Calculated properties

We ran DFT-PBEsol on CSi4 in C2/m and found that its N(E) within ~0.2 eV of EF is 0.093 states/eV per atom, its Voigt–Reuss–Hill shear modulus is 73.85 GPa, its Hill Young's modulus EH is 183.6 GPa, its Hill-averaged Poisson ratio is 0.243, its calculated Vickers hardness (empirical relation) is 11.15 GPa and its aggregate compressional wave velocity VP is 9.049 km s⁻¹.